hybrid DFT (HSE06) run on Y2FeAu [#123], +0.75% isotropic strain within the (001) plane finished: near-Fermi-level density of states (DOS, window half-width ≈ 0.2 eV) = 0.434 states/eV per atom, spin polarisation of the electronic states near the Fermi level = 23.12 %